DFT results

compound, space group, theory, remark, result
NaRhCl6, R-3, SevenNet-0 (machine-learned potential), doubtful: it relaxed to a cell whose proportions differ from the given one's by over 8%, stiffness matrix element C44 4.47 GPa; Hill-averaged Poisson ratio 0.347; polycrystalline longitudinal sound velocity 2.719 km/s; polycrystalline transverse sound velocity 1.317 km/s; θD^el 147.8 K
ZnCuHf4N2, P-6m2, PET-MAD-S 1.6 (machine-learned potential), -, stiffness matrix element C44 66.06 GPa; Hill-averaged Poisson ratio 0.268; polycrystalline longitudinal sound velocity 4.507 km/s; polycrystalline transverse sound velocity 2.537 km/s; θD^el 340.3 K
Al4PAsSb2, P3m1, PET-OMat-S (machine-learned potential), -, stiffness matrix element C44 27.16 GPa; Hill-averaged Poisson ratio 0.272; Vickers hardness predicted by an empirical model 4.740 GPa; polycrystalline longitudinal sound velocity 5.241 km/s; polycrystalline transverse sound velocity 2.934 km/s; θD^el 328.1 K
ScCoNiB2, I-4m2, SevenNet-0 (machine-learned potential), -, stiffness matrix element C44 69.58 GPa; Hill-averaged Poisson ratio 0.333; polycrystalline longitudinal sound velocity 6.723 km/s; polycrystalline transverse sound velocity 3.365 km/s; θD^el 517.1 K